Simulation summary

(0 0 1)-oriented CuNb3 surface in P4/nmm, No. 129
functional: r²SCAN
work function φ: 4.63 eV

Zr2O in P-3m1, (0001) surface
functional: r²SCAN
work function φ: 4.01 eV

Ti2NiAg2 in I4/mmm, (001) surface
functional: r²SCAN
work function φ: 3.68 eV

(10-14)-oriented N4Sc5 surface in R-3m, No. 166
functional: r²SCAN+rVV10
work function φ: 2.93 eV

(0 0 1)-oriented Cu2NiSi surface in P21/m, No. 11, spin-unpolarized
functional: r²SCAN
work function φ: 4.76 eV

(11-23)-oriented C2LaTh surface in R-3m, No. 166
functional: r²SCAN+rVV10
work function φ: 2.54 eV

(1 2 -2)-oriented AlAu6Li5 surface in P2/m, No. 10
functional: r²SCAN
work function φ: 3.91 eV

Zr2Ru5Ga2 in Cmcm, (100) surface
functional: r²SCAN
work function φ: 4.30 eV

(1 2 0)-oriented BOTi3 surface in Pmn21, No. 31
functional: r²SCAN
work function φ: 3.40 eV

(0 0 1)-oriented C3Hf2Ta surface in I4/mmm, No. 139
functional: r²SCAN
work function φ: 3.28 eV

(1 0 0)-oriented Ca3NTe surface in Pm-3m, No. 221
functional: r²SCAN
work function φ: 2.52 eV

(1 0 0)-oriented Mo2TaTe4 surface in P-1, No. 2
functional: r²SCAN
work function φ: 4.83 eV

Cs3YRu4Si2P2 in Cmcm, (010) surface
functional: r²SCAN+rVV10
work function φ: 2.06 eV

(0001)-oriented SbSn4Te2 surface in R-3m, No. 166
functional: PBEsol
work function φ: 5.08 eV

(11-21)-oriented Li2Rh3Sn surface in P-3m1, No. 164
functional: r²SCAN+rVV10
work function φ: 3.80 eV

(1 0 0)-oriented AlMnZr surface in Cmcm, No. 63
functional: r²SCAN
work function φ: 4.06 eV

(1 0 -1)-oriented La2Ru2Tm3 surface in C2/c, No. 15
functional: PBEsol
work function φ: 2.80 eV

(0001)-oriented Ru3V surface in P63/mmc, No. 194
functional: r²SCAN
work function φ: 4.61 eV

AlB2-type YB2 in P6/mmm, (10-11) surface
functional: r²SCAN
work function φ: 3.20 eV

(10-10)-oriented Bi3Sc5 surface in P63/mcm, No. 193
functional: r²SCAN+rVV10
work function φ: 3.98 eV

(0 0 1)-oriented CuPb2Sn surface in I4/mcm, No. 140
functional: r²SCAN
work function φ: 3.73 eV

(1 1 0)-oriented Ga3Ir2La surface in Cmcm, No. 63
functional: r²SCAN
work function φ: 3.51 eV

Ta3Co2Sb2 in I4/mmm, (001) surface
functional: r²SCAN
work function φ: 4.25 eV

(10-14)-oriented CCr2Ge surface in R-3m, No. 166
functional: r²SCAN
work function φ: 4.42 eV

(0 1 1)-oriented CuKPtS3 surface in Cmcm, No. 63
functional: r²SCAN
work function φ: 5.12 eV

(2 0 1)-oriented AgHf6Hg surface in Pm-3, No. 200
functional: r²SCAN+rVV10
work function φ: 3.98 eV

(0001)-oriented Bi3C4Ga2Ti8 surface in R3, No. 146
functional: r²SCAN
work function φ: 4.42 eV

(20-21)-oriented Al9BaCo2 surface in P6/mmm, No. 191, spin-unpolarized
functional: r²SCAN
work function φ: 4.07 eV

(01-12)-oriented Mg3Ni2 surface in P-3m1, No. 164, spin-unpolarized
functional: r²SCAN
work function φ: 3.64 eV

(1 1 1)-oriented antiperovskite InLa3N surface in Pm-3m, No. 221
functional: r²SCAN
work function φ: 3.20 eV

(1 1 0)-oriented AlCu2 surface in I4/mmm, No. 139
functional: r²SCAN
work function φ: 4.76 eV

(1 0 2)-oriented PbPt2Sb surface in Pmmn, No. 59
functional: PBEsol
work function φ: 4.44 eV